Computed values

hydroxyl-covered wurtzite-type ZnO(0001) bearing 5.6 bridge-bonded OH groups per square nanometer, surface Zn atom (bonded to 3 O, and to O of the adsorbate; 1.2 Å below the adsorbate-free surface's top heavy atom) beside reacted H2O2 (split into HO2 (on Zn) and H (on O)), at a coverage of 0.92/nm²
functional: r2SCAN+rVV10
remark: the slab has an unscreened polarization field; other products may be lower
shortest Zn–O bond length: 1.98 Å
length of the longest zinc–oxygen bond: 2.01 Å
interatomic distance of the Zn-O bond (substrate to adsorbate): 1.99 Å

supported Zn_3 cluster on Mo(110) with a half-monolayer (2×1) adlayer of O in 3-fold hollows, most stable structure located, not reacted with the substrate
functional: GGA-PBEsol
remark: the same calculation in r2SCAN+rVV10 missed its lab check
energy released per atom when isolated adatoms aggregate into the cluster (positive if exothermic): 0.24 eV
single-atom removal energy, referenced to an isolated adatom on the surface: 0.37 eV
excess energy per atom relative to the bulk metal: 0.30 eV
Eb = (E_slab + n E_atom − E_cluster/slab)/n: 1.28 eV

zinc-blende SiGe (F-43m), Ag on Si's site, an ordered alloy, net spin 2 μB at charge +1 and 1 μB at charge 0
functional: r²SCAN
remark: the spin is unsure; such energies were too low in their lab check
photon energy of vertical emission on electron capture at charge +1, if radiative: 0.68 eV
vertical absorption energy for exciting a valence band electron to the defect at charge +1: 0.09 eV

clean Ge(001)-(2×1) surface, reaction PH2C(CH3)3(g) → PH2* + C(CH3)3* (dissociative adsorption; the two halves go to the two atoms of one dimer) at whichever two nearby dimer atoms give the lowest path (bare Ge and bare Ge), periodic surface cell, 2.56 nm²
functional: rev-vdW-DF2//r2SCAN+rVV10
remark: not checked against measurements
adsorption energy prior to reaction, negative for binding: -1.27 eV
reaction energy from separated reactants to product: -1.65 eV